Calculated properties

Crystal & Space group & Method & Result \\
\hline
AuLaSi3Y & Fmmm & DFT (r2SCAN) & number of electrons in occupied 5d states per La atom 2.4; mean energy of the filled lanthanum 5d states measured from the Fermi level -2.59 eV; number of electrons in occupied 4f states per La atom 0.2; mean energy of the filled lanthanum 4f states measured from the Fermi level -2.51 eV; number of electrons in occupied 4d states per Y atom 2.1; mean energy of the filled yttrium 4d states measured from the Fermi level -2.45 eV \\
AlY8 & I4/mmm & DFT (r2SCAN) & number of electrons in occupied 4d states per Y atom 2.0; mean energy of the filled yttrium 4d states measured from the Fermi level -0.98 eV; number of electrons in occupied 3p states per Al atom 2.5; mean energy of the filled aluminum 3p states measured from the Fermi level -1.51 eV \\
Bi3Ni & Im-3 & r²SCAN+rVV10 & number of electrons in occupied 3d states per Ni atom 8.9; mean energy of the filled nickel 3d states measured from the Fermi level -2.17 eV; number of electrons in occupied 6s states per Bi atom 1.9; mean energy of the filled bismuth 6s states measured from the Fermi level -11.05 eV; number of electrons in occupied 6p states per Bi atom 3.2; mean energy of the filled bismuth 6p states measured from the Fermi level -2.97 eV \\
Ba2MgPd3Sn4 & P-4m2 & DFT (r2SCAN) & number of electrons in occupied 5p states per Sn atom 3.2; mean energy of the filled tin 5p states measured from the Fermi level -2.23 eV \\
MnN5Sr5 & C2/m & DFT (r2SCAN) & number of electrons in occupied 3d states per Mn atom 5.0; normalized first moment of the occupied Mn 3d projected density of states about the VBM -4.62 eV; number of electrons in occupied 2p states per N atom 4.5; normalized first moment of the occupied N 2p projected density of states about the VBM -2.82 eV \\
BiInS2Te & P21/m & r²SCAN+rVV10 & number of electrons in occupied 5s states per Te atom 1.8; normalized first moment of the occupied Te 5s projected density of states about the VBM -10.04 eV; number of electrons in occupied 5p states per Te atom 4.4; normalized first moment of the occupied Te 5p projected density of states about the VBM -1.37 eV; number of electrons in occupied 3p states per S atom 4.6; normalized first moment of the occupied S 3p projected density of states about the VBM -2.66 eV \\
CsO8P2W & C2/m & r²SCAN+U & number of electrons in occupied 2p states per O atom 5.0; normalized first moment of the occupied O 2p projected density of states about the VBM -4.19 eV \\
F14H2MgSb2 & Pnma & DFT (r2SCAN) & number of electrons in occupied 2p states per F atom 5.6; normalized first moment of the occupied F 2p projected density of states about the VBM -1.69 eV \\
ClNpO & R-3m & r²SCAN+rVV10 & number of electrons in occupied 6d states per Np atom 1.3; normalized first moment of the occupied Np 6d projected density of states about the VBM -5.23 eV; number of electrons in occupied 5f states per Np atom 4.2; normalized first moment of the occupied Np 5f projected density of states about the VBM -0.35 eV; number of electrons in occupied 2p states per O atom 4.7; normalized first moment of the occupied O 2p projected density of states about the VBM -4.93 eV \\
C10H9NO2Se & P-1 & r²SCAN+rVV10 & number of electrons in occupied 2p states per C atom 2.7; normalized first moment of the occupied C 2p projected density of states about the VBM -5.18 eV; number of electrons in occupied 1s states per H atom 0.7; normalized first moment of the occupied H 1s projected density of states about the VBM -5.61 eV; number of electrons in occupied 2p states per O atom 4.6; normalized first moment of the occupied O 2p projected density of states about the VBM -3.81 eV \\
CFeNa2O7P & P21/m & r²SCAN+U & number of electrons in occupied 3d states per Fe atom 5.6; normalized first moment of the occupied Fe 3d projected density of states about the VBM -5.98 eV; number of electrons in occupied 2p states per C atom 1.4; normalized first moment of the occupied C 2p projected density of states about the VBM -5.74 eV; number of electrons in occupied 3p states per P atom 1.0; normalized first moment of the occupied P 3p projected density of states about the VBM -5.50 eV \\
TiNb4Te8 & P63/mmc & r²SCAN+rVV10 & number of electrons in occupied 3d states per Ti atom 2.9; mean energy of the filled titanium 3d states measured from the Fermi level -1.96 eV; number of electrons in occupied 4d states per Nb atom 4.4; mean energy of the filled niobium 4d states measured from the Fermi level -2.26 eV; number of electrons in occupied 5s states per Te atom 1.7; mean energy of the filled tellurium 5s states measured from the Fermi level -11.56 eV \\